When the (0001) surface plane of Ti28Au12Si2C21 [P-3] is calculated with the study of adsorption in HSE06 (starting from r2SCAN's structures), the E_ads(H) from HSE06 is -0.38 eV, the E_ads(Cl) from HSE06 is -0.84 eV and the HSE06 adsorption energy of H relative to that of Cl is 0.46 eV.
We ran HSE on Ca2Pt3O8 [R-3m] and found that its calculated smallest direct gap is 3.07 eV.
We ran HSE on Mg3WN4 [Pm] and found that its calculated smallest direct gap is 4.30 eV.
When Zr3Sb [P42/n] is calculated with GGA-PBEsol, the G is 47 GPa and the elastic modulus is 123 GPa.
When the (001) surface plane of Rb3Sc8S12 [C2/m] is calculated with r2SCAN+rVV10, the WF is 2.3 eV.
When tetragonal spinel CoV2O4 is calculated with r2SCAN+U, the G is 68 GPa and the elastic modulus is 182 GPa.
When Ir2Ga [P2/m] (ISPIN = 1) is calculated with r²SCAN, the ΔE_f is -0.3 eV per atom.
When the (320) surface plane of ZnBeSe2 [Pna21] is calculated with r²SCAN, the surface energy σ is 0.4 J m-2.
When the (0001) surface of Ba5Ru2O9I2 [R-3m] is calculated with r2SCAN+rVV10, the H2O adsorption energy with the functional used in this calculation is -0.54 eV.
When Pd9Zn9Si2 [P4/mmm] is calculated with r²SCAN, the net magnetic moment μ is 0.0 μ_B/atom.
We ran GGA-PBEsol on Y4Hf6Ga2N5 [C2/m] and found that its net magnetic moment μ is 0.0 μ_B/atom.
We ran r2SCAN+rVV10 on Li8Cd4InSn2SbTe16 [Pm] and found that its mass density is 4.72 g cm⁻³, its E_hull (compound itself excluded from the hull) is 61 meV per atom and its crystal binding energy relative to isolated atoms is 2.81 eV per atom.